r2SCAN on HSE06 geometries predicts that the Cuᵢ–N_O complex in m-HfO₂ (charge -1, spin 1/2, on the O site with 4 Hf at a mean 2.20 Å, about C1 symmetry, nucleus: Hf with 7 O at 2.09 to 2.24 Å and 1 Cu at 2.72 Å, 2.72 Å from the atom with the most spin) (remark: this charge is never the stable one) has a Voronoi spin population of the atom of 0.096 electrons.